crystal & case & theory & remark & electric quadrupole coupling constant C_Q of the O-17 nucleus [MHz] & EFG asymmetry parameter η \\
\hline
amorphous InGaZnO4 & O atom (neighbours Ga at 1.81 Å (which has 4 O), Zn at 1.94 Å (4 O), Zn at 2.01 Å (3 O), Zn at 2.46 Å (5 O); 2.49 Å from the defect) at interstitial H (charge -1; as H on metal; nearest metals Zn at 1.7 Å, Zn at 1.8 Å, Ga at 3.0 Å, Ga at 3.0 Å and Zn at 3.2 Å) & DFT (r2SCAN) & such values missed their lab check; a learned potential made the glass; usually not the lowest form at this charge; the sign means little, as η is near 1 & 3.21 & 0.88 \\